Calculated properties

Task: estimate the rev-vdW-DF2 result for CuAl4 [R-3m, no. 166] (in the AgAl4 lattice).
Answer: electronic density of states near the Fermi level (within about 0.2 eV) 0.415 states/eV per atom

Task: estimate the LDA result for CdI2-type HfSe2 (uniaxial strain ε = -0.8% along [11-20]).
Answer: strain-induced change in total energy 0.722 meV/atom and stress along the uniaxial loading direction (positive for tension) -0.915 GPa

Q: What does MACE-MPA-0 (machine-learned potential) give for Ca4Pt2FeNiN2 [I4/mmm, no. 139] (ε_biax = -0.8% in the (001) plane)?
A: The frequency of the lowest Γ-point optical mode (negative values denote imaginary frequencies) is 39.12 cm⁻¹.

Task: estimate the SevenNet-0 (machine-learned potential) result for Pd5Au2Cu [I4/mmm, no. 139].
Answer: heat of formation -0.08 eV per atom

Task: estimate the r²SCAN result for SrPt4O8 [R-3m].
Answer: heat of formation -0.82 eV per atom

Q: What does PET-MAD-S 1.6 (machine-learned potential) give for Au4Ag2ZnCd [I4/mmm] (+2% uniaxial strain along [110]) (remark: without LO-TO splitting)?
A: The maximum zone-center phonon frequency (no LO-TO splitting) is 157 cm⁻¹.

Q: What does PBEsol give for Ti2Ir [I4/mmm, no. 139]?
A: The volume is 14.9 Å3/atom.

Q: What does PBEsol give for Mo6Sn2O [P-3m1]?
A: The frequency of the lowest Γ-point optical mode (negative values denote imaginary frequencies) is 82.95 cm⁻¹.